Computed values

Task: estimate the r2SCAN meta-GGA result for SrAl2Ge2 in Pnma.
Answer: crystallographic density Dx 4.17 g/cm3, E_coh per atom 3.79 eV/atom and D(EF) 0.041 per eV per atom

Task: estimate the r²SCAN+U result for Na2Ni5O10 in C2/m (remark: the magnetic order is undecided).
Answer: magnetic moment 0.1 Bohr magnetons per atom